Computed values

Formula, Case, Theory, Remark, out-of-plane IR intensity per cell [km/mol]
"HfO2(-111) (monoclinic, hydroxylated, terminal OH 2.3/nm², bridging OH 2.3/nm²)", "band of the bend of OH bonded to two Hf (the 2nd highest in wavenumber of 3 such; one mode per cell) at the reacting site after the step O-H* + HfCl4 → O-HfCl3* + HCl, cell area 1.3 nm²", GGA-PBEsol, not checked against measurements; the product may have lower forms, 12
(2×1) Si(001) with H termination everywhere else, "band of the Ge-H stretch of GeH2 bonded to two Si (the higher in wavenumber of 2 such; one mode per cell) at the reacting site before the step Cl* + H* → HCl(g) (with one atom from each of two neighbouring top atoms that aren't dimerised (GeH-Cl and GeH-H); each site atom also has an outer H), cell area 2.4 nm²", rev-vdW-DF2, not checked against measurements, 1.7
α-cristobalite SiO2(101) with a single-silanol density of 4.9 nm⁻², "band of the rock of CH3 bonded to In (the higher in wavenumber of 2 such; 2 modes per cell) at the reacting site after the step Hf-O-H* + InMe3 → Hf-O-InMe2* + CH4 (earlier: HfCl4 binds at O-H and loses Cl as HCl, then H2O replaces the grafted group's Cl with OH, releasing HCl (three times)), cell area 1.6 nm²", GGA-PBEsol, not checked against measurements; noisy force constants; the product may have lower forms, 39
"hydroxylated α-Al2O3(0001), with 15.3 bridging OH per nm²", "band of the antisymmetric N-C stretch of CH3 bonded to N (mixed with the bend of OH bonded to two Al; rock of CH3 bonded to N; one mode per cell) at the reacting site before the step O-H* + O-SiMe2(NMe2)* → (O)2SiMe2* + HNMe2 (earlier: SiMe2(NMe2)2 binds at O-H and loses NMe2 as HNMe2), 1.4 nm² cell", rev-vdW-DF2, not checked against measurements, 0.2
bare Mo(110), "band of the symmetric N-C stretch of CH3 bonded to N (one mode per cell) at the reacting site after the step SiMe3(NMe2) → SiMe3* + NMe2*, 1.1 nm² cell", r2SCAN+rVV10, not checked against measurements; the product may have lower forms, 6.9
bare iridium (111) substrate, "band of the antisymmetric deformation of CH3 bonded to N (the higher in wavenumber of 2 such; 2 modes per cell) at the reacting site before the step SiMe3* → SiMe2* + Me* (earlier: SiMe3(NMe2) dissociates at its bond to NMe2), cell area 1.0 nm²", GGA-PBEsol, not checked against measurements, 1.2
bare ruthenium (0001) substrate, "band of the antisymmetric deformation of CH3 bonded to O (2 modes per cell) at the reacting site before the step OMe* + H* → MeOH (earlier: MeOH dissociates at a bond to H), cell area 1.0 nm²", GGA-PBEsol, not checked against measurements, 0.0
a-Si3N4 with 4.3 NH2 sites/nm² and 4.3 NH sites/nm², "band of the bend of NH bonded to Hf and two Si (the higher in wavenumber of 2 such; one mode per cell) at the reacting site after the step N-H* + Hf(NMe2)4 → N-Hf(NMe2)3* + HNMe2, cell area 1.2 nm²", r2SCAN+rVV10, "not checked against measurements; one small patch, and a learned potential made the glass; the product may have lower forms", 0.1
a-InGaZnO4 terminated by OH at an areal density of 6.9 nm⁻², "band of the umbrella of CH3 bonded to Si (2 modes per cell) at the reacting site before the step O-H* + O-SiMe2(NMe2)* → (O)2SiMe2* + HNMe2 (earlier: SiMe2(NMe2)2 binds at O-H and loses NMe2 as HNMe2), cell area 1.2 nm²", GGA-PBEsol, "not checked against measurements; one small patch, and a learned potential made the glass", 40
clean Si0.75Ge0.25(001)-(2×1) surface, "band of the Si-H stretch of SiH2 bonded to two Si (2 modes per cell) at the reacting site after the step Si2H6(g) → Si2H5* + H* (at the two atoms of one dimer (bare Si and bare Si)), cell area 2.4 nm²", r2SCAN+rVV10, not checked against measurements; the product may have lower forms, 12